Compound, Case, Functional, Density of states within about 0.2 eV of the Fermi energy [states/eV per atom]
molybdenum monocarbide (MoC), "(112̄0) slab, about 7 Å thick, with P for the outermost C", PBE, 0.551